Crystal, Space group, Case, Functional, Atomic volume [Å^3/atom]
orthorhombic TaRuPtPd, #47, -, TM, 14.9
rhombohedral TaV2MoO6, #146, at a pressure of 7.5 GPa, SevenNet-l3i5 (machine-learned potential), 11.4
Zr2PdGa, P4/mmm, -, rev-vdW-DF2, 18.3
monoclinic NbMoGe4, #12, -, PBEsol, 15.4
tetragonal KTlTe2, #140, -, PET-OMAD-S+D3(BJ) (machine-learned potential), 30.8
tetragonal GeSi7, #115, -3% [001] uniaxial strain, r2SCAN, 20.1
tetragonal CaSr3S4, #123, -, PET-OMAD-S (machine-learned potential), 25.6
Cs2KRbAg2Sb2, Pm, -, vdW-DF3-opt2, 38.0